Computed values

Q: What does rev-vdW-DF2 give for the elementary step Ru(PF$_{3}$)$_{3}$* → Ru(PF$_{3}$)$_{2}$* + PF$_{3}$* on RuAl(110) with mixed Al/Ru termination?
A: The d$_{TS}$(Ru-P), breaking bond is 3.66 Å, the ν‡ (magnitude of the imaginary frequency, fixed slab) is 16 cm⁻¹, the net Bader charge of the adsorbate at the transition state is -0.59 e and the E$_{ZPE}$(TS) − E$_{ZPE}$(IS) is -0.01 eV.

Q: What does rev-vdW-DF2 give for the formation of Ru(PF$_{3}$)$_{4}$* and PF$_{3}$* from Ru(PF$_{3}$)$_{5}$* on the (0001) facet of Ru already carrying 1.9 PF$_{3}$* per nm² (1.59 nm² cell) (remark: the saddle is mainly another motion than the bond's breaking; further bonds break past the saddle)?
A: The d$_{TS}$(Ru-P), breaking bond is 2.32 Å, the ν‡ (magnitude of the imaginary frequency, fixed slab) is 52 cm⁻¹, the net Bader charge of the adsorbate at the transition state is 0.02 e and the E$_{ZPE}$(TS) − E$_{ZPE}$(IS) is 0.00 eV.